First-principles data

Calculations on orthorhombic Mg2CdPo3 (space group Cmc21, no. 36) (temperature: 300) with Boltzmann equation in PET-MAD, on a structure that the potential relaxed and DFT didn't yield a mean lattice thermal conductivity at 300 K by the Boltzmann equation in a learned potential of 3.47 W/(m K), a lattice thermal conductivity in its best direction at 300 K by the Boltzmann equation in a learned potential of 4.05 W/(m K), a lattice thermal conductivity in its worst direction at 300 K by the Boltzmann equation in a learned potential of 2.95 W/(m K), a ratio of the best direction's lattice thermal conductivity to the worst's at 300 K by the Boltzmann equation in a learned potential of 1.37, a mean lattice thermal conductivity with one isotope of each element at 300 K by the Boltzmann equation in a learned potential of 3.49 W/(m K) and a mean width of the phonons, as a share of their frequency, at 300 K by the Boltzmann equation in a learned potential of 1.98 %. With r²SCAN, we obtain for Rh4Pd4Ge (space group I4/mmm) a density of 11.76 g/cm³, an energy above competing phases of 152 meV/atom, a cohesive energy of 4.72 eV/atom and a states at Fermi level of 1.14 per eV per atom. With r²SCAN, we obtain for orthorhombic Li3AuCdAlAs3 (011) (space group C2221, no. 20) a surface energy of 0.5 J/m2. With the Boltzmann equation for a metal (on r2SCAN's electron-phonon coupling, with PBEsol's spin-orbit correction), we obtain for Pt2Se3 (space group R-3m) a resistivity at 300 K of a square wire 8 nm wide in r2SCAN, with any correction for spin-orbit coupling of 57.5 μΩ cm, a Drude lifetime of the electrons at 300 K in r2SCAN, with any correction for spin-orbit coupling of 14.1 fs, a ratio of the highest to the lowest resistivity by direction of 19.22 and a phonon-limited resistivity at 300 K along the best direction of 41.53 μΩ cm. Calculations on cubic Ca6Sn2NH (111) (space group Fm-3m, no. 225) with r²SCAN yield a surface energy of 0.8 J/m2. With isotropic Eliashberg theory in r2SCAN, we obtain for Mg6GaSi2 (space group P-3m1) (spin-orbit: if heavy) a superconducting temperature by isotropic Eliashberg theory of 0.0 K. With r2SCANh, we obtain for monoclinic ordered PbZr0.75Ti0.25O3 (space group Pm, no. 6) a calculated band gap of 4.0 eV. With r2SCAN+rVV10, we obtain for tetragonal BiIn3Te4 (100) (space group I4/mmm, no. 139) a work function of 4.4 eV. With r²SCAN, we obtain for triclinic Hg2ReO5 (space group P-1, no. 2) a volume of 19 Å³/atom. With r²SCAN, we obtain for trigonal Sc3NbBe4Si4 (space group P-3m1, no. 164) a density of 3.61 g/cm³, an energy above competing phases of 11 meV/atom, a cohesive energy of 4.95 eV/atom and a states at Fermi level of 0.36 per eV per atom. Calculations on rhombohedral RbNaScMoO4 (space group R3m, no. 160) (temperature: 300) with Boltzmann equation in PET-OMat, on a structure that the potential relaxed and DFT didn't yield a mean lattice thermal conductivity at 300 K by the Boltzmann equation in a learned potential of 6.39 W/(m K), a lattice thermal conductivity in its best direction at 300 K by the Boltzmann equation in a learned potential of 8.32 W/(m K), a lattice thermal conductivity in its worst direction at 300 K by the Boltzmann equation in a learned potential of 2.55 W/(m K), a ratio of the best direction's lattice thermal conductivity to the worst's at 300 K by the Boltzmann equation in a learned potential of 3.26, a mean lattice thermal conductivity with one isotope of each element at 300 K by the Boltzmann equation in a learned potential of 6.51 W/(m K) and a mean width of the phonons, as a share of their frequency, at 300 K by the Boltzmann equation in a learned potential of 2.49 %. With r²SCAN, we obtain for the (210) surface of CoSbSe (space group P213) (no spin) a surface energy of 1.2 J/m2. With r2SCAN+U, we obtain for orthorhombic Ba2NiO3 (space group Immm, no. 71) a bulk modulus of 87 GPa. With r²SCAN, we obtain for triclinic ordered Li4Al3Ti3Ta0.5Nb4.5O25 (space group P1, no. 1) a formation energy of -3.0 eV/atom. Experimentally, Sb2Te3 (tetradymite, R-3m) has a thermal conductivity of 2.4 W/(m K) (298 K). With Boltzmann equation in r2SCAN+rVV10, we obtain for Sb2Te3 (space group P-3m1) (temperature: 300) a mean lattice thermal conductivity at 300 K by the Boltzmann equation in r2SCAN of 1.70 W/(m K), a lattice thermal conductivity in its worst direction at 300 K by the Boltzmann equation in r2SCAN of 0.55 W/(m K), a ratio of the best direction's lattice thermal conductivity to the worst's at 300 K by the Boltzmann equation in r2SCAN of 4.12, a mean width of the phonons, as a share of their frequency, at 300 K by the Boltzmann equation in r2SCAN of 3.25 % and a share of the lattice thermal conductivity that is tunnelling between modes at 300 K by the Boltzmann equation in r2SCAN of 7.90 %. Calculations on monoclinic Ga3O4 (space group C2/m, no. 12) (compare: mixture) with RPBE yield a volume in RPBE of 13.88 Å³ per atom and a formation energy in RPBE of -1.605 eV per atom.